DFT results

Formula & Space group & Case & Theory & Result \\
\hline
MnFe2Co3 & P4/mmm & compare: elements & GGA-PBEsol & V$_{PBEsol}$ 11.13 Å^3/atom; PBEsol formation energy 0.011 eV/atom; maximum local magnetic moment (PBEsol) 2.93 Bohr magnetons \\
Fe$_4$MnB$_2$P & I4/mcm & - & r²SCAN & lowest antisite pair formation energy -0.15 eV \\
Pd$_3$Mg$_2$Sb & P-3m1 & neutral vacancy on the Sb sublattice & r²SCAN & M$_{tot}$(with vacancy) − M$_{tot}$(pristine) 0.00 Bohr magnetons \\
double perovskite TaLa$_2$LiO$_6$ & - & - & HSEsol & net magnetization 0.00 Bohr magnetons per atom \\